According to DFT-r2SCAN, ZrPb (#63) has a calculated band gap of 0.00 eV.
At the DFT-PBEsol level, In2AlPAs2 (#156) (under an applied pressure of 3 GPa) shows a hole mass (harmonic mean over directions) of 0.135 m_e.